Computed values

We ran r2SCAN on Cs2NpB2O7 (C2/c, #15) and found that its electron effective mass for density of states calculations is 11 m₀, its effective density of states at the conduction band edge at 300 K is 8.9e+20 per cm³, its separation between the lowest conduction band and the next one of the same spin is 0.00 eV, its absolute energy difference between the majority- and minority-spin conduction band edges is 0.06 eV, its effective hole mass for density of states calculations is 25 m₀ and its effective density of states in the valence band at 300 K is 3.2e+21 per cm³.
We ran r²SCAN+U on Li2FeGeO4 (Pmn21, #31) and found that its electron effective mass for density of states calculations is 0.47 m₀, its effective density of states at the conduction band edge at 300 K is 8.1e+18 per cm³, its separation between the lowest conduction band and the next one of the same spin is 1.07 eV, its effective hole mass for density of states calculations is 27 m₀, its effective density of states in the valence band at 300 K is 3.5e+21 per cm³ and its separation of the two highest valence bands in the VBM spin channel is 0.00 eV.
When PbCo3(CO3)4 (R32) is calculated with r²SCAN+U, the electron effective mass for density of states calculations is 25 m₀, the effective density of states at the conduction band edge at 300 K is 3.2e+21 per cm³, the separation between the lowest conduction band and the next one of the same spin is 0.09 eV, the absolute energy difference between the majority- and minority-spin conduction band edges is 0.06 eV, the effective mass of holes is 3.7 m₀ and the effective hole mass for density of states calculations is 2.9 m₀.
When CaZn2F6 (P-31m) is calculated with r2SCAN, the electron effective mass for density of states calculations is 0.55 m₀, the effective density of states at the conduction band edge at 300 K is 1e+19 per cm³, the splitting between the lowest and second-lowest conduction bands is 3.53 eV, the effective mass of holes is 5.4 m₀, the effective hole mass for density of states calculations is 8.4 m₀ and the effective density of states in the valence band at 300 K is 6.1e+20 per cm³.
When RbKSeS (P3m1) is calculated with r²SCAN+rVV10, the electron effective mass for density of states calculations is 0.63 m₀, the effective density of states at the conduction band edge at 300 K is 1.2e+19 per cm³, the splitting between the lowest and second-lowest conduction bands is 2.27 eV, the effective mass of holes is 2.3 m₀, the effective hole mass for density of states calculations is 3.9 m₀ and the effective density of states in the valence band at 300 K is 2e+20 per cm³.
We ran r²SCAN+U on Pb3FeF9·H2O (P-1, #2) and found that its electron effective mass for density of states calculations is 33 m₀, its effective density of states at the conduction band edge at 300 K is 4.7e+21 per cm³, its separation between the lowest conduction band and the next one of the same spin is 0.00 eV, its effective mass of holes is 8.2 m₀, its effective hole mass for density of states calculations is 5.8 m₀ and its effective density of states in the valence band at 300 K is 3.5e+20 per cm³.
We ran r2SCAN on caesium hexafluoroarsenate (R-3, #148) and found that its electron effective mass for density of states calculations is 0.90 m₀, its effective density of states at the conduction band edge at 300 K is 2.1e+19 per cm³, its splitting between the lowest and second-lowest conduction bands is 3.98 eV, its effective mass of holes is 48 m₀, its effective hole mass for density of states calculations is 46 m₀ and its effective density of states in the valence band at 300 K is 7.9e+21 per cm³.
When KVCl4 (I-4) is calculated with r²SCAN+U+rVV10, the electron effective mass for density of states calculations is 8.5 m₀, the effective density of states at the conduction band edge at 300 K is 6.2e+20 per cm³, the separation between the lowest conduction band and the next one of the same spin is 0.00 eV, the absolute energy difference between the majority- and minority-spin conduction band edges is 0.83 eV, the effective mass of holes is 7.1 m₀ and the effective hole mass for density of states calculations is 6.9 m₀.
We ran r2SCAN on PbCdTeO6 (P-31c) and found that its electron effective mass for density of states calculations is 0.23 m₀, its effective density of states at the conduction band edge at 300 K is 2.8e+18 per cm³, its splitting between the lowest and second-lowest conduction bands is 1.61 eV, its effective mass of holes is 4.6 m₀, its effective hole mass for density of states calculations is 9.8 m₀ and its effective density of states in the valence band at 300 K is 7.8e+20 per cm³.
We ran r²SCAN+rVV10 on Tl2BeBr4 (P21/m, #11) and found that its electron effective mass for density of states calculations is 0.75 m₀, its effective density of states at the conduction band edge at 300 K is 1.6e+19 per cm³, its splitting between the lowest and second-lowest conduction bands is 0.10 eV, its effective mass of holes is 1.4 m₀, its effective hole mass for density of states calculations is 3.5 m₀ and its effective density of states in the valence band at 300 K is 1.7e+20 per cm³.
When Na3ErSb2Te6 (C2/m, #12) is calculated with r²SCAN+rVV10, the electron effective mass for density of states calculations is 1.8 m₀, the effective density of states at the conduction band edge at 300 K is 5.9e+19 per cm³, the splitting between the lowest and second-lowest conduction bands is 0.17 eV, the effective mass of holes is 0.39 m₀, the effective hole mass for density of states calculations is 0.78 m₀ and the effective density of states in the valence band at 300 K is 1.7e+19 per cm³.
We ran r²SCAN+rVV10 on C10H14N8NiO2 (C2/m, #12) and found that its electron effective mass for density of states calculations is 3.7 m₀, its effective density of states at the conduction band edge at 300 K is 1.8e+20 per cm³, its separation between the lowest conduction band and the next one of the same spin is 0.14 eV, its absolute energy difference between the majority- and minority-spin conduction band edges is 1.28 eV, its effective mass of holes is 1.9 m₀ and its effective hole mass for density of states calculations is 5.4 m₀.